DFT results

crystal  symmetry  system  theory  remark  principal ⁶⁹Ga hyperfine value (smallest in size) [MHz]  principal ⁶⁹Ga hyperfine value (middle in size) [MHz]  principal ⁶⁹Ga hyperfine value (largest in size) [MHz]
wurtzite GaN  P63mc  Sb on N's site, charge +2, spin 1, about C1 symmetry, nucleus: Ga with 3 N at 1.91 Å and 1 Sb at 2.55 Å, 2.55 Å from the atom with the most spin  DFT-HSE06  the ground state is unsure; the isotropic part lacks core polarization  -63.8  -103  -103